Calculated properties

1. In4Al3Sb7 (R3m): r²SCAN+D3(BJ)-ATM+SOC calculated smallest direct gap 0.530 eV
2. ScAuAg2 (P4mm): r2SCAN E_form -0.39 eV/atom
3. Sn2GePb7 (R3m): MACE-MPA-0 (machine-learned potential) (remark: without LO-TO splitting) ω_max(Γ) 146 cm-1
4. ordered Lu2In0.5Ga0.5N3 (P2/m): LMBJ (remark: doubtful) harmonic average of the effective mass of holes over crystal directions 0.539 mₑ
5. ordered Ca2Ta0.5Nb0.5P3 (C2): MGGAC calculated band-gap energy 0.00 eV
6. ordered RhAsSe0.5S0.5 (Pm): PBEsol maximum zone-centre vibrational frequency of the computational cell 354.1 cm-1, ΔE_mix vs. Pmn21 RhAsS and Pmn21 RhAsSe 11.36 meV/atom
7. InGa3BAs5 (Cm): PET-MAD-S 1.6 (machine-learned potential) E_form -0.26 eV/atom
8. CuAg2C3N3S3 (Cm): HSE03 mean atomic volume 21.5 Å^3/atom